Simulation summary

| Formula | System | Functional | Remark | Result |
|---|---|---|---|---|
| pristine TiN (100) facet | C atom (bonded to 2 H and 2 C) of intact adsorbed Si(nPr)Cl3, coverage 0.86 per nm² | PBEsol ΔSCF on r2SCAN+rVV10 geometries | its lab check passed, but had no case like this; at best metastable, as a reacted form is lower; a bond of the surface opens; the hole is probably overscreened in this small cell | C 1s core-level binding energy (CLBE, Fermi-level reference, aligned to one measured peak) 285.76 eV |
| α-cristobalite SiO2(101) with 4.9 single silanols per nm² | C atom (in a molecule with no bond to the surface; bonded to N and 2 C; C-N 1.37 Å, C-C 1.40 to 1.41 Å) of intact adsorbed benzotriazole, coverage 0.61 per nm² | PBEsol ΔSCF on r2SCAN+rVV10 geometries | its lab check passed, but had no case like this | C 1s core-level binding energy (CLBE, from the surface's pre-adsorption vacuum level, aligned to one measured peak) 291.42 eV |
| clean Si(100)-p(2×2) surface with asymmetric dimers | C atom (in C6H15O3Si; bonded to 3 H and C; one of 3 alike) of reacted Si(OEt)4 (split into C6H15O3Si (on Si) and C2H5O (on Si)), coverage 0.85 per nm² | HSE06 ΔSCF on r2SCAN+rVV10 geometries | its lab check passed, but had no case like this; other products may be lower | C 1s core-level binding energy (CLBE, from the surface's pre-adsorption vacuum level, aligned to one measured peak) 290.18 eV |
| adsorbate-free (111) surface of CoSi2 with Si/Co/Si as its top three atomic layers | C atom (bonded to 3 H and N; one of 4 alike) of intact adsorbed SiH2(NMe2)2, coverage 0.91 per nm² | r2SCAN ΔSCF on r2SCAN+rVV10 geometries | its lab check passed, but had no case like this; partly dissociated, with a bond stretched by over 18% | C 1s core-level binding energy (CLBE, Fermi-level reference, aligned to one measured peak) 285.25 eV |